Simulation summary

BC2P [Pmm2]
functional: SevenNet-l3i5 (machine-learned potential)
remark: doubtful: it relaxed to a cell whose proportions differ from the given one's by over 8%
bulk elastic modulus: 211 GPa

zinc-blende cadmium telluride
functional: r²SCAN
isotropic shear modulus μ (Hill approximation): 14.16 GPa
Young's modulus (Voigt–Reuss–Hill average): 38.06 GPa
energy relative to wurtzite: -2.73 meV atom⁻¹
νH: 0.344
polycrystalline longitudinal elastic wave velocity vl: 3.246 km s⁻¹
lab value: shear modulus = 13.9 GPa (polycrystal), Young's modulus = 37 GPa (zincblende), Poisson's ratio = 0.41 (zincblende), longitudinal speed of sound = 3.08 km/s

orthorhombic Na2CdSe2 [Ibam, no. 72]
functional: GGA-PBEsol
theoretical density: 4.080 g/cm3
mean distance to the closest neighbouring atom: 2.746 Å
unit cell dimension a: 7.103 Å
cell length b: 11.39 Å
cell length c: 6.366 Å
mean bond length between the Cd site and its 4 nearest neighbours: 2.667 Å

ScYO3 [P63/mmc], at 6 GPa
functional: GGA-PBE
theoretical Eg: 3.39 eV
lab value: ScYO3 (phase not stated): band gap = 5.8 eV (film, co-sputtered on Ge)